Formula	Symmetry	Case	Theory	Remark	Result
cobalt disilicide (CoSi2)	Fm-3m	diffusion of interstitial Cu	optB86b-vdW on r²SCAN geometries	not checked against measurements; a lower, disordered structure isn't counted	migration barrier in all three dimensions 2.75 eV; formation energy of the highest transition state for Cu migration, referenced to bulk Cu 3.52 eV; ΔE (true interstitial − most stable form, on a host atom's site) 0.20 eV; migration barrier for purely interstitial diffusion, without occupying a host lattice site 3.93 eV
neutral H atom interacting with a neutral Mo atom in vacuum	-	lowest electronic state found, relative to the separate atoms	scalar-relativistic MP2	not checked against measurements	interaction energy at a separation of 0.7 Å 36.84 eV; interaction energy at a separation of 0.8 Å 21.73 eV; interaction energy at a separation of 0.9 Å 12.66 eV; interaction energy at a separation of 1 Å 6.981 eV; interaction energy at a separation of 1.1 Å 3.346 eV; interaction energy at a separation of 1.2 Å 1.011 eV
ZrH2F⁻(g) → ZrHF⁻(g) + H(g)	-	-	ωB97M-V//ωB97X-D3(BJ)	not checked against measurements; a ground state's spin is unsure	dissociation energy (T = 0 K) 3.10 eV
clean (110) surface of RuAl	-	Si atom (in C5H16NSi2; bonded to N and 2 C, and to Ru of the surface) of reacted SiMe3(NHSiMe3) (split into C5H16NSi2 (on Ru) and CH3 (on Ru)), coverage 1.00 per nm²	r²SCAN on r²SCAN+rVV10 geometries	other products may be lower	net Bader charge of the silicon atom in the ground state 2.19 e; net Bader charge of the core-ionized silicon atom, core-hole charge included 1.43 e; Bader electron gain ΔN of the adsorbate in response to core ionization (overestimates the transferred charge) 1.00
the reaction AlHBr2* → AlBr2* + H* on Al-terminated Al3Ti(110)	-	-	rev-vdW-DF2	this method puts whole depositions too far uphill	reaction energy at infinite separation of the adsorbed species 0.01 eV
(110) face of bare molybdenum	-	ordered monolayer of the thiol C11H24S (R-SH → RS* + ½ H2, R = undecyl), 3.58 molecules per nm², 1 per cell	rev-vdW-DF2	not checked against measurements	average reaction energy per adsorbate (uncoated surface and gas as reference, negative = favourable) -3.38 eV; ΔE_rxn per unit area (vs uncoated surface + gas, negative if exothermic) -12.1 eV/nm²; substrate workfunction (WF) before SAM deposition 4.82 eV
amorphous 1:1:2 indium-gallium-zinc oxide	-	O atom (bonded to 1 In, 1 Ga and 1 Zn; 2.61 Å from the defect) at interstitial H (charge +1; as a hydroxyl; nearest metals Zn at 2.5 Å, Zn at 2.6 Å, In at 2.7 Å, In at 2.8 Å and Ga at 2.9 Å)	HSE06 on r²SCAN geometries	such values missed their lab check; a learned potential made the glass; includes a lasting rearrangement of the glass	¹⁷O quadrupolar coupling constant C_Q 5.81 MHz
elemental ruthenium (Ru)	P63/mmc	substitutional Hf (Hf_Ru)	r2SCAN	-	q_Bader(Hf) 1.61 e; magnetic moment on the Hf atom 0.0 μB; relaxation volume 6.3 Å³; shortest hafnium-ruthenium distance 2.70 Å
gas-phase reaction [Sn(OEt)4]2 → 2 Sn(OEt)4	-	-	r²SCAN-D4//PBE0-D3(BJ)	not checked against measurements	Δ_dissH(298 K) 147.6 kJ/mol
an extra Cu atom in amorphous CaMgSi2O6	-	charge 0, mean over cells' lowest sites	r2SCAN	a learned potential made the glass	QTAIM charge of Cu 0.07 e; net spin moment 1 μB
gas-phase electron-impact dissociative ionization VBr + e⁻ → V⁺ + Br + 2e⁻	-	-	ωB97M-V//ωB97X-D3(BJ)	not checked against measurements; includes a large, rough spin-orbit shift	reaction threshold energy from thermochemistry at 0 K 10.22 eV
gaseous WOF	-	name: fluorooxotungsten	ωB97M-V//ωB97X-D3(BJ)	not checked against measurements	VIE 9.43 eV; first adiabatic ionization energy 8.79 eV; EA_v 1.87 eV
SrTiO3 in its perovskite form	-	(111) film at 0% biaxial strain, space group P-1, pseudocubic axes a ≤ b ≤ c	LDA	not checked against measurements; functionals disagree on whether it's polar; omits the quantum motion that keeps real SrTiO3 non-polar	ionic polarisation (point-charge model, formal valences) 0.0 μC cm⁻²
neutral Ar atom interacting with a neutral Fe atom in vacuum	-	lowest electronic state found, relative to the separate atoms	scalar-relativistic Hartree-Fock	not checked against measurements	interaction energy at a separation of 3 Å 0.355 eV
hydroxylated monoclinic HfO2(-111), with 2.3 terminal OH and 2.3 bridging OH per nm²	-	reaction O-H* + Hf(MeCp)2Me(OMe) → O-Hf(MeCp)2Me* + MeOH (first ligand exchange), 1.31 nm² cell	r²SCAN+rVV10	-	bond distance of the new Hf-O bond in the product state 1.95 Å
the reactant complex of the gas-phase reaction Zr(N(CH3)2)4 + cyclo[NHSiH2NHSiH2] → Zr(cyclo[NSiH2NHSiH2])(N(CH3)2)3 + HN(CH3)2	-	singlet; second reactant: a molecular model of a silazane ring of two Si; surface modeled: silicon nitride	ωB97X-D3(BJ)	-	H–N distance (bond formed in the reaction) 2.72 Å; H-N Mayer bond order (bond formed by the reaction) 0.00
CH3CH2CH2C(ads) → CH3CH2CHC(ads) + H(ads) on Si-terminated C54-phase TiSi2(111)	-	-	rev-vdW-DF2	this method missed its lab check	ETS − EIS, with the adsorbed reactant as initial state 0.68 eV
dimerized Ge(100) slab (2×1 reconstruction, one terminal H per dimer atom)	-	band of the umbrella of CH3 bonded to N (2 modes per cell) at the reacting site after the step Ge-H* + SiMe3(NMe2) → Ge-NMe2* + SiHMe3, 1.3 nm² cell	rev-vdW-DF2	not checked against measurements; the product may have lower forms	infrared band strength per cell for out-of-plane polarisation 3.4 km/mol
HCl adsorbed on hydroxylated α-Al2O3(0001), with 5.1 terminal OH and 5.1 bridging OH per nm²	-	coverage 0.73 per nm², intact	rev-vdW-DF2//r²SCAN+rVV10	not checked against measurements; at best metastable, as a reacted form is lower in r2SCAN+rVV10	adsorption energy E_ads (negative = exothermic) -0.18 eV
unsupported 8-cation-layer ZrO2 (112) slab cleaved from the tetragonal P42/nmc phase	-	indexed on a 3.6 × 3.6 × 5.2 Å cell, with 1 H2O taken up on each face per 37 Å² cell	LDA on r²SCAN+rVV10 geometries	the same calculation in r2SCAN+rVV10 missed its lab check; it may have no barrier to the lower form; only metastable	E_surf (mean of both faces, relative to the crystal and free H2O at 0 K) 0.77 J/m2; adsorption energy per H2O relative to the bare film (negative if favorable) -2.377 eV
gas-phase dissociative ionization e⁻ + SnMe3(O2CH) → SnMe2(O2CH)⁺ + CH3 + 2 e⁻	-	-	r²SCAN-D4//ωB97X-D3(BJ)	not checked against measurements	reaction threshold energy from thermochemistry at 0 K 8.90 eV
Si substituting for Al at the coincidence interface of RuAl(110) with Si-terminated 3C-SiC(111)	-	one solute atom per 1.64 nm², matched at 13:20 surface cells, rotated by 16.1°, SiC strained by 0.8% and -1.3%	PBEsol	not checked against measurements; an idealized interface, with no sites tried inside the SiC	lowest segregation energy, referenced to a substitutional site in bulk RuAl (negative values favour segregation) -0.17 eV
boron nitride (BN)	F-43m	As replacing N (As_N), neutral	HSE06 (partly with r²SCAN force constants) + T-matrix and Boltzmann transport	the same calculation in r2SCAN missed its lab check	κ_lat(300 K) at a defect concentration of 1×10¹⁷ cm⁻³ 900 W/m·K; phonon heat conductivity for 1 × 10¹⁸ defects per cubic centimetre at 300 K 863 W/m·K; lattice thermal conductivity at 300 K for a defect concentration of 1 × 10¹⁹ cm⁻³ 696 W/m·K; κ_latt(300 K) at a defect concentration of 1×10²⁰ cm⁻³ 360 W/m·K; lattice thermal conductivity at 300 K for a defect concentration of 1 × 10²¹ cm⁻³ 116 W/m·K
silicon dangling bond backed by two Si and one O near the interface of SiO2 on Si0.75Ge0.25(001) biaxially strained to Si	-	0.7 Å into the Si0.75Ge0.25 from interface 2, total charge 0, reaction: Si-H + H′2 → Si-H′ + HH′	r²SCAN+rVV10 + transition-state theory with a kT/h prefactor	one path at one site in one model; the same calculation in HSE06 missed its lab check	log10 of the ZPE-corrected forward rate constant in s⁻¹ at 125 °C -4.8; log10 of the ZPE-corrected forward rate constant in s⁻¹ at 400 °C 2.7